Crystal; Method; Remark; Log10 of the forward rate constant in s⁻¹ (200 °C); Log10 of the forward rate constant in s⁻¹ (300 °C); Log10 of the forward rate constant in s⁻¹ (400 °C); Log10 of the backward rate constant in s⁻¹ (300 °C, per site at unit coverages); Log10 of the reaction probability per collision from the gas (300 °C)
reaction SiF4* → SiF3* + F* on Ru/Si-terminated CsCl-type RuSi(110); harmonic transition-state theory on r2SCAN+rVV10//rev-vdW-DF2; "the same calculation in rev-vdW-DF2 missed its lab check on barriers; DFT didn't follow the whole path"; 2.1; 3.8; 4.9; 2.2; -9.0